Computed values

Formula & Space group & System & Functional & Remark & Result \\
\hline
titanium silicon carbide & P6$_{3}$/mmc & magnesium diffusion via vacancies, on the Si sublattice, in a pair with one Si vacancy & RPBE on r2SCAN geometries & the same calculation in r2SCAN missed its lab check & E$_{a}$ for diffusion at constant c$_{v}$ 1.13 eV \\
the reaction Si3H8* → SiH3SiHSiH3* + H* on Ni-terminated δ-Ni2Si(100) (axes b < a < c) precovered with 13.4 Si per nm² & - & 1.05 nm² cell & RPBE//rev-vdW-DF2 & not checked against measurements; the surface itself rearranges & reaction energy at infinite separation of the adsorbed species -1.51 eV \\
amorphous indium gallium zinc oxide with an atomic ratio of In:Ga:Zn = 2:1:3 & - & Ga atom (bonded to 4 O; 3.85 Å from the defect) at an O vacancy (charge 0; the missing O was bonded to 2 In and 1 Zn; nearest metals Zn at 1.3 Å, In at 2.1 Å, In at 2.2 Å, Ga at 2.9 Å and Ga at 3.0 Å) & LAK on r2SCAN geometries & such values missed their lab check; a learned potential made the glass & ⁷¹Ga quadrupole coupling constant (C_Q) -7.6 MHz \\
Si vacancy with added 2 H near the interface of pseudomorphic Si0.75Ge0.25 on Si(001) & - & 3.4 Å deep in Si$_{0.75}$Ge$_{0.25}$, measured from interface 1 & r2SCAN & one site in one model; this method missed its lab check & Si-H bond distance, charge state 0 1.478 angstrom; harmonic Si-H stretch frequency at charge 0 2222 cm^-1; anharmonic silicon-hydrogen stretching wavenumber, charge 0 2139 cm^-1; harmonic Si-D stretch wavenumber at charge state 0 1598 cm^-1; ν$_{anh}$(Si-D), charge 0 1556 cm^-1 \\
4H-silicon carbide & - & sodium substitutional on carbon (NaC), 4H, Na_C(h), off-center and interstitial-plus-vacancy-like, charge +2, 1 unpaired electron, [Na_C] = 1e20 cm⁻³, free-carrier scattering not included & r2SCAN + T-matrix and Boltzmann transport & this method missed its lab check on dopants that give free carriers; the defect's scattering is probably a little low; leaves out scattering by the defect's spin or reorientation & mean phonon scattering rate at 2 THz due solely to defect-induced IFC changes 1.5 ns⁻¹; mean phonon scattering rate at 3 THz due solely to defect-induced IFC changes 38 ns⁻¹; mean phonon scattering rate at 4 THz due solely to defect-induced IFC changes 150 ns⁻¹; mean phonon scattering rate at 6 THz due solely to defect-induced IFC changes 130 ns⁻¹; mean phonon scattering rate at 8 THz due solely to defect-induced IFC changes 130 ns⁻¹; mean phonon scattering rate at 12 THz due solely to defect-induced IFC changes 140 ns⁻¹ \\
elementary step Mo(N(CH$_{3}$)$_{2}$)4(ads) → Mo(N(CH$_{3}$)$_{2}$)3(ads) + N(CH$_{3}$)$_{2}$(ads) on an Mo(321) surface precovered by 13.2 O per nm² & - & 1.67 nm² surface supercell & harmonic transition-state theory on RPBE//rev-vdW-DF2 & the layer has a lower arrangement that the search missed & log10 k$_{fwd}$ (s⁻¹) at 200 °C 12.7; log10 k$_{fwd}$ (s⁻¹) at 300 °C 12.7; log10 k$_{fwd}$ (s⁻¹) at 400 °C 12.7; base-10 logarithm of the reaction probability per incident gas molecule at 300 °C, if not blocked by the layer -10.2 \\
α-AlF$_{3}$(01$\bar{1}$2) with a single AlF$_{3}$ ad-unit & - & reaction Al* + 3 F* + PEt3(g) → AlF3(PEt3)(g) at the added Al atom (originally bonded to 5 F), surface unit cell of 1.92 nm² & rev-vdW-DF2//r2SCAN+rVV10 & not checked against measurements & overall reaction energy, normalised to the number of atoms removed 1.25 eV \\
diamond cubic silicon & Fd$\bar{3}$m & pair made of a substitutional gold dopant and vanadium in an interstitial position, total spin moment of 1 μB in the +1 charge state and 2 μB in the 0 charge state & HSE06 & may be a broken-symmetry spin state; such values missed their lab check & full width at half maximum of the emission band at 0 K for electron capture at charge +1 0.05 eV; luminescence band width at 0 K for capture of a hole by the defect with charge 0 0.09 eV \\